{"compound": "Ba3Pd2Au2Ge4", "space_group": "Immm", "method": "r²SCAN", "bare conduction-electron plasma energy Ep [eV]": 2.90, "minimum unscreened ħω_p over polarizations [eV]": 2.11, "lowest plasmon energy [eV]": 11.50, "−ε′/ε″ (633 nm)": 0.46, "percentage of solar radiation absorbed by an opaque slab [%]": 50, "visible transmittance T_vis at a film thickness of 10 nm [%]": 47}
{"compound": "BaScTe2F", "space_group": "P4/mmm", "method": "r²SCAN+rVV10", "hydrostatic pressure coefficient of the energy gap [meV/GPa]": -22.6, "computed hydrostatic deformation potential of the gap (dE_g/dlnV) [eV]": 1.26, "computed hydrostatic deformation potential of the lowest direct gap (dE/d ln V) [eV]": 1.26, "inverse volume compressibility [GPa]": 55.9}
{"compound": "Ga1 Ir1 Nb6", "space_group": "Pm-3, #200", "method": "r²SCAN", "N_4d(EF) of Nb in states/(eV·Nb atom)": 0.91, "N_5d(EF) of Ir in states/(eV·Ir atom)": 0.31, "N_4s(EF) of Ga in states/(eV·Ga atom)": 0.044, "N_4p(EF) of Ga in states/(eV·Ga atom)": 0.16}
{"compound": "O12 Sn1 V4", "space_group": "C2, #5", "method": "r²SCAN", "elastic modulus c44 [GPa]": 16.8, "elastic modulus c55 [GPa]": 20.2, "elastic modulus c66 [GPa]": 38.0, "elastic modulus c15 [GPa]": -7.6, "elastic modulus c25 [GPa]": 0.3, "elastic modulus c35 [GPa]": -3.1}
{"compound": "Au3 Ba3 Mg1", "space_group": "C2/m, #12", "method": "r²SCAN", "E_form [eV per atom]": -0.68}
{"compound": "Co9 Sc1 Ta2", "space_group": "R-3m, #166", "method": "r²SCAN", "3d-projected electron count per Sc site in the occupied bands": 1.9, "EF-referenced center of mass of the occupied Sc 3d partial DOS [eV]": -2.49, "5d-projected electron count per Ta site in the occupied bands": 4.2, "EF-referenced center of mass of the occupied Ta 5d partial DOS [eV]": -2.58, "3d-projected electron count per Co site in the occupied bands": 7.8, "EF-referenced center of mass of the occupied Co 3d partial DOS [eV]": -2.84}
{"compound": "Ag1 Au2 Ca2", "space_group": "Immm, #71", "method": "r²SCAN", "C_abs/V of a small sphere in water (400–700 nm) [μm²/μm³]": 35, "C_abs/V of a small sphere in water (700–1350 nm) [μm²/μm³]": 6.7}
{"compound": "F2 O6 P2 Zr1", "space_group": "P-3m1, #164", "method": "r²SCAN+rVV10", "m* of holes parallel to the (001) plane [m_0]": 1.6, "mh* along c [m_0]": 48}